- bond scission of adsorbed CH<sub>2</sub>NH<sub>2</sub> that gives CH<sub>2</sub>* and NH<sub>2</sub>* on Si-terminated MoSi<sub>2</sub>(112) with the tetragonal crystal structure: rev-vdW-DF2 C-N distance in the transition state (breaking bond) 2.04 Å, magnitude of the transition state's imaginary frequency (rigid slab) 538 cm-1, net Bader charge on the adsorbate in the transition state -1.06 e, zero-point correction to the forward barrier -0.10 eV
- gaseous SnOF, name: fluorooxotin: binary-encounter-Bethe (BEB) theory on Hartree-Fock orbitals with an ωB97M-V threshold (remark: not checked against measurements) electron energy at the peak of the ionization cross section 86 eV
- amorphous phase of Ta<sub>2</sub>O<sub>5</sub>, reaction Ta-O + NH3 → Ta-NH2 + H-O of one molecule with one Ta-O bond, single reaction site picked for a low TS: breaking bond 2.04 Å, first shell of attacked Ta 6 O, first shell of leaving O 2 Ta, angle at leaving atom 159°: r2SCAN+rVV10 (remark: a learned potential made the glass; other bonds change too; rough, as the saddle's unstable mode wasn't resolved; the attacked bond doesn't fully break; includes a lasting rearrangement of the glass; a higher saddle may lie on the way) zero-point correction to the transition-state energy (relative to the free gas and the empty glass) 0.03 eV
- fluorinated β-Ga<sub>2</sub>O<sub>3</sub>(010) with 11.6 F/nm², reaction Ga* + 3 F* + 3 H2(g) → Ga vacancy + GaH3(g) + 3 HF(g) at a top Ga atom (originally bonded to 3 F and 2 O), lateral cell area of 1.37 nm²: RPBE//r2SCAN+rVV10 (remark: r2SCAN+rVV10 missed its lab check on which materials etch; the surface is metastable, as it has a lower form) overall reaction energy per atom removed 3.86 eV